Computed values

| crystal | space group | system | functional | remark | ²⁹Si Fermi contact term [MHz] | silicon-29 dipolar hyperfine coupling constant (A∥ − A_iso)/2 [MHz] |
|---|---|---|---|---|---|---|
| diamond cubic Si | - | interstitial Ru (Ru_{i}), charge 0, spin 1, about Td symmetry, nucleus: Si with 4 Si at 2.35 to 2.36 Å, 5.93 Å from the atom with the most spin, mean of 12 alike | r2SCAN on HSE06 geometries | the isotropic part lacks core polarization | -2.91 | -0.38 |
| β-Si3N4 | P63/m | interstitial C, charge -1, spin 1/2, about Cs symmetry, nucleus: Si with 5 N at 1.76 to 1.94 Å, 1.9 Å from the atom with the most spin | DD-PBE0 on HSE06 geometries | the isotropic part lacks core polarization | 23.3 | 0.28 |
| 4H-SiC | - | H–O complex (H_{i}–O_{i}), 4H polytype, charge 0, spin 1/2, about C1 symmetry, nucleus: Si with 3 C at 1.83 to 1.89 Å and 1 O at 1.87 Å, with the most spin | DD-PBE0 on HSE06 geometries | this charge is never the stable one; the isotropic part lacks core polarization | -35.6 | -24.2 |
| alpha-quartz SiO2 | P3221 | Sn on Si's site next to interstitial F, charge 0, spin 1/2, about C1 symmetry, nucleus: Si with 4 O at 1.60 to 1.62 Å, 3.81 Å from the atom with the most spin | PBEsol on HSE06 geometries | HSE06, which gave the structure, may spread the hole too far; the isotropic part lacks core polarization | 0.53 | -0.41 |
| sinoite (Si2N2O) | - | vacancy–vacancy complex (VN–VSi), charge 0, spin 1/2, about C1 symmetry, nucleus: Si with 1 O at 1.62 Å and 3 N at 1.72 to 1.74 Å, 4.26 Å from the atom with the most spin | DD-PBE0 on HSE06 geometries | the isotropic part lacks core polarization | 1.74 | -0.17 |